DFT results

| Compound | Symmetry | Functional | Theoretical bandgap energy [eV] |
|---|---|---|---|
| Zn$_2$MgS$_3$ | P3m1, #156 | WC | 2.22 |